Crystal	Case	Theory	Remark	Result
the gas-phase ion-pair formation e⁻ + SiH2Ph → SiHPh⁺ + H⁻ + e⁻	-	r²SCAN-D4//ωB97X-D3(BJ)	not checked against measurements	reaction threshold energy from thermochemistry at 0 K 9.95 eV
the reaction Rh(acac)3* → Rh(acac)2* + acac* on Rh(111) precovered with 2.5 CH3 per nm²	1.57 nm² cell, acac: acetylacetonate	harmonic transition-state theory on r²SCAN+rVV10//rev-vdW-DF2	the same calculation in rev-vdW-DF2 missed its lab check on clean surfaces' barriers; the layer rearranges into a higher form than its reference, and a lower one may exist; the search may have missed a lower arrangement of the layer; DFT didn't follow the whole path; the saddle is mainly another motion than the bond's breaking; the slab's lower magnetic state isn't used; may be too fast, as any rise to the separated fragments isn't counted	log10(k1/s⁻¹), forward step, T = 200 °C 1.8; log10(k1/s⁻¹), forward step, T = 300 °C 4.0; log10(k1/s⁻¹), forward step, T = 400 °C 5.5
hydrogen interstitial defect in a-In-Ga-O, In/Ga = 1/1	realization no. 1 of the 180-atom cell, electron chemical potential at the CBM, atomic reference ½H₂	HISS	a learned potential made the glass; the activation energy is too high, to judge by measurements; the highest saddle's energy is only estimated	sum of the lowest formation energy and the long-range migration barrier, charge +1 0.57 eV
a-InGaZnO (In:Ga:Zn = 1:2:1)	In atom (bonded to 5 O; 3.00 Å from the defect) at an O vacancy (charge +2; the missing O was bonded to 2 In and 1 Ga; nearest metals In at 2.4 Å, Ga at 2.6 Å, Ga at 2.8 Å, In at 3.0 Å and Ga at 3.2 Å)	r2SCAN	such values missed their lab check, which had only other elements; a learned potential made the glass	QCC C_Q for In-115 -298 MHz; asymmetry parameter of the nuclear quadrupole interaction 0.73
amorphous Al₂O₃ surface bearing 7.2 OH groups per nm²	reaction O-H* + MoO2Cl2 → O-MoO2Cl* + HCl at a full inhibitor layer of 1-octanethiol (bound by OctSH + OH* → C8H17S* + H2O; 4.5 per nm²), less one molecule per cell,, simulation cell cross-section 1.11 nm²	r²SCAN+rVV10	not checked against measurements; one patch of a glass that a learned potential made; the slab has a lower form	ETS − E(separated reactants) -0.13 eV; energy barrier with respect to the adsorbed state 0.84 eV; ΔE, separated reactants → separated products 0.16 eV
amorphous SiBCN network in which 8% of the atoms are hydrogen (simulation cell Si₂₈B₂₄N₅₄C₈H₁₀)	reaction B-N + HF → B-F + H-N of one molecule with one B-N bond, at one 1.46 Å bond picked as typical, with the attacked B bonded to 3 N, and the leaving N to 1 B and 2 Si at angles of 81° and 83° to the bond, at the transition state	r²SCAN+rVV10	the glass is a bond-switching model; the highest of 2 saddles; a higher saddle may lie on the way	imaginary vibrational frequency with the remaining glass atoms frozen 77 cm^-1; distance between the attacked B and the leaving N 1.50 Å; d(B–F) between the attacked atom and the F from the molecule 2.29 Å; d(F_molecule–H_transferred) 1.06 Å; r(leaving N···transferred H) 1.42 Å
Si dangling bond (backed by three O) with added H near the interface of SiO2 on Si(110)	4.3 Å into the a-SiO₂ from interface 2	HISS	one site in one model; a lower structure may be missing; the same calculation in HSE06 missed its lab check	energy released on binding a free H atom, with the defect in charge state 0 both before and after 4.32 eV; H binding energy with respect to the isolated atom, Fermi energy at the valence-band edge of Si (positive if binding is favourable) 3.24 eV; H detachment energy to a free atom (electron chemical potential at Si midgap, positive if bound) 3.94 eV; binding energy relative to an isolated H atom with the Fermi level at the Si conduction band minimum (positive = bound) 4.32 eV
gaseous GaBr2	name: gallium dibromide	ωB97X-D3(BJ)	-	Hirshfeld atomic charge of Ga 0.35 e; Hirshfeld charge per Br atom -0.18 e; Hirshfeld Nα − Nβ for the Ga atom 0.65; Hirshfeld spin population on each Br atom 0.18
the gas-phase dissociative ionization e⁻ + SiF3(OiPr) → SiF3 + OiPr⁺ (rearranged) + 2 e⁻	-	B2GP-PLYP-D3(BJ)//ωB97X-D3(BJ)	not checked against measurements	reaction threshold energy from thermochemistry at 0 K 11.07 eV
isolated neutral Zr–Os atom pair	lowest potential curve found, separated-atom asymptote set to zero	scalar-relativistic PBE0	not checked against measurements	energy relative to the separated atoms at R = 0.8 Å 625.1 eV; energy relative to the separated atoms at R = 0.9 Å 371.2 eV; energy relative to the separated atoms at R = 1 Å 221.2 eV
SiHI₂* dissociation to SiI₂* + H* over the hexagonal MoSi₂(101̄1) surface with Si termination	-	r²SCAN+rVV10//rev-vdW-DF2	the same calculation in rev-vdW-DF2 missed its lab check; the surface itself rearranges; an adsorbate has partly split; the saddle has no imaginary mode on a rigid slab; the barrier may be too low, as DFT didn't follow the whole path	forward activation barrier from the adsorbed reactant 0.27 eV
one Cd atom on defect-free freestanding single-layer 1H-WSe₂	-	r²SCAN+rVV10	this method missed its lab check	E_bind at the most favourable binding site, free-atom reference, positive when bound 0.22 eV; penetration transition-state energy vs. free atom 5.69 eV; energy relative to bulk Cd at its deepest site 1.10 eV; saddle-point energy for Cd permeation through the sheet, relative to bulk Cd 7.01 eV